Computed values

fcc Cu
functional: r²SCAN
density of states within about 0.2 eV of the Fermi level: 0.286 states/eV per atom
mean Fermi velocity: 11.41 10⁵ m/s
shear modulus (Hill average): 57.60 GPa
Young's modulus (Hill average): 154.6 GPa
elastic constant C11: 201.1 GPa
elastic constant C12: 143.7 GPa
measured: shear modulus 44 GPa (approximate value), Young's modulus 117 GPa (hard temper), C11 168 GPa (single crystal, 300 K), C12 121.4 GPa (A1, single crystal, 298 K, adiabatic)

CoCrCl6, nanosheet, lattice parameters set to TiCrCl6 values
functional: GGA-PBEsol
electron affinity: 5.54 eV

In5NP3As [Cc], Cc order with 47% unlike pairs
functional: GGA-PBE
volume: 24.6 Å³ per atom

RuSi2 [Fm-3m], lattice parameters set to NiSi2 values
functional: GGA-PBE
density of states within about 0.2 eV of the Fermi level: 0.604 states/eV per atom
mean Fermi velocity: 6.374 10⁵ m/s

PbSiC2 [P3m1]
functional: GGA-PBE
mean electron effective mass: 0.15 electron masses

Ga6NP5 [C222], (001) plane strained biaxially by +2.4%
functional: GLLB-SC
hole mass (harmonic mean over directions): 0.220 m_e

Cd2HgS3 [P3m1], +1% biaxial strain in the (0001) plane
functional: PET-OMAD-S (machine-learned potential)
remark: without LO-TO splitting
highest zone-center phonon frequency: 285 cm⁻¹

Ti2S3Te [P3m1]
functional: DFT-LDA
density of states within about 0.2 eV of the Fermi level: 0.663 states/eV per atom

CaNi4O7 [C2/c]
functional: r²SCAN
net magnetic moment: 0.00 μB per atom

β-Zr2N2S, +2.25% [1-100]/[11-20] shear strain
functional: DFT-LDA
lowest optical phonon at the zone centre (negative if imaginary): 74.09 cm⁻¹
mean electronic relative permittivity: 9.822
long-wavelength refractive index (mean over directions): 3.134

HfTiMoN3 [P3m1], (11-20) plane strained biaxially by -4.5%
functional: GGA-PBEsol
density of states within about 0.2 eV of the Fermi level: 0.455 states/eV per atom
energy relative to the unstrained cell: 61.50 meV/atom
mean in-plane stress, positive in tension: -17.31 GPa

Co3NiCu4 [C2], (100) plane strained biaxially by -1%
functional: GGA-PBEsol
net magnetic moment: 0.62 μB per atom